According to DFT-r2SCAN, the (10-10) surface of wurtzite InP (P63mc) (10.7 Å film) has an electron affinity of 4.0 eV. When InP (zinc blende, F-43m) is measured, the electron affinity is 4.38 eV (300 K).

According to DFT-PBE, vanadium replacing germanium in SiGeO$_{4}$ (Pnc2) (1 in 4) (remark: doubtful) has a substitution energy of -2.0 eV.

According to DFT-PBEsol, Ge substituting for In in wurtzite InN (P63mc) (1 in 18) has a lattice constant a of 3.512 Å, a lattice constant c of 5.688 Å, a mean distance from the doped site to its 4 nearest neighbours of 1.914 Å and a change in volume per atom of -1.349 %.

According to DFT-PBE, the (010) surface of CoNiB (Ima2) (4.9 Å film) (remark: doubtful: it includes the strain energy of another functional's geometry) has a surface energy of 3.0 J/m2.

According to DFT-PBE, the (001) surface of pyrite-type PtBi2 (Pa-3) (13.7 Å film) has a surface energy of 0.5 J/m2.

At the RPBE level, the (001) surface of bcc Fe (Im-3m) (14.2 Å film) shows a density of states within about 0.2 eV of the Fermi level of 1.010 states/eV per atom, a spin polarisation near the Fermi level of -4.15 % and a largest spin moment on one atom of 3.132 μB.

At the DFT-PBEsol level, tetragonal PbBaO$_{3}$(100) (12.0 Å film) shows an electron affinity of 5.8 eV.

According to DFT-PBE, a slab model of the (11$\bar{2}$0) surface of GaInLi$_{3}$ (about 9 Å thick, with Al for the outermost In) has a mean distance to the nearest neighbour of 2.716 Å, a height between the outermost atoms of 7.446 Å and a distance from a replaced site to the nearest atom of the rest of the film of 2.605 Å.

According to DFT-PBE, a (10$\bar{1}$0)-oriented surface of moncheite (PtTe$_{2}$) (7.0 Å film) has a surface energy of 0.4 J/m2.

According to HSE06+D3(BJ), As$_{\mathrm{S}}$ (site 2 of 4) in Ga$_{3}$InS$_{4}$ (P3m1) (1 in 16) has a theoretical widest gap near the Fermi level of 1.797 eV and a theoretical gap between filled and empty levels of 0.000 eV.

At the DFT-r2SCAN level, Ti$_{2}$HfN$_{3}$ (P2/m) shows a density of states within about 0.4 eV of the Fermi level of 0.388 states/eV per atom.

According to CHGNet 0.3.0 (machine-learned potential), InAlP$_{2}$ (P$\bar{4}$m2) has a volume of 23 Å³/atom.